Computed values

Q: What does DFT-r2SCAN give for Na2Ag2PuSe4 in C2/m?
A: The net magnetic moment μ is 0.00 μB/atom.